[r2SCAN] NiSc₃Zn₈ (space group #160): smallest zinc–zinc separation d_min = 2.51 Å, distance between the nearest scandium and nickel atoms = 2.74 Å, distance between the nearest scandium and zinc atoms = 2.89 Å
[r2SCAN] Ag₂Au₃In (space group #59): mean Bader atomic volume of silver = 16.8 Å^3, mean Bader atomic volume of gold = 19.4 Å^3, mean Bader atomic volume of indium = 16.5 Å^3
[r2SCAN] BHKO₉P₂Sc (space group #2): m_e* (DOS) = 18 m_0, effective density of states at the conduction band edge at 300 K = 1.9e+21 per cm³, gap to the next-higher conduction band = 0.01 eV, hole mass = 8.2 m_0, valence band DOS mass = 6.4 m_0, effective DOS N_v (T = 300 K) = 4.1e+20 per cm³
[r2SCAN+rVV10 shifted to the HSE06 gap] Bi₂F₂Rb₂S₃ (space group #12): refractive index at 14° from [001] at a wavelength of 589 nm = 2.28, n(589 nm) at 19° from the a axis = 3.39, b-axis refractive index at 589 nm = 3.47
[r2SCAN] Y2RhPd (space group P4/mmm): maximum ρλ over the transport axes = 11.3 ×10⁻¹⁶ Ω m²
[r2SCAN] RuSc₂Y (space group #63): mean Bader atomic volume of yttrium = 20.7 Å^3, mean Bader atomic volume of scandium = 17.3 Å^3, mean Bader atomic volume of ruthenium = 37.2 Å^3
[r2SCAN] HfRh₈ (space group #139): real permittivity ε′ at 633 nm = -22, imaginary part of the dielectric constant at a wavelength of 633 nm = 26
[r2SCAN+rVV10 shifted to the HSE06 gap] Cs3RbTl2H6 (space group P-3m1): refractive index extrapolated to infinite wavelength = 2.06, high-frequency relative permittivity = 4.25, optical constant n at 589 nm = 2.26, birefringence in the long-wavelength limit = 0.017, birefringence (λ = 589 nm) = 0.047, E_onset (direct absorption, α = 1/μm) = 2.53 eV
[r2SCAN] KLiZnH4 (space group P63): conduction-band effective mass parallel to the ab plane = 0.81 m_0, electron effective mass along c = 2.6 m_0
[r2SCAN] FeSi₃V₁₂ (space group #47): net magnetic moment μ = 0.03 Bohr magnetons per atom
[r2SCAN+U] Ba2MnRhO6 (space group Fm-3m): volume = 12.7 Å3/atom
[r2SCAN] In₃Rh₇ (space group #12): reflectivity at 450 nm = 64 %, reflectivity at 550 nm = 62 %, reflectivity at 633 nm = 67 %, reflectivity at 650 nm = 68 %